When GaCo2Fe3 [C2/m] is calculated with r²SCAN, the formation energy is -0.13 eV per atom. When the (110) surface of HgGeSe [Pmn21] (13.3 Å film) is calculated with HSE, the calculated band gap is 0.41 eV.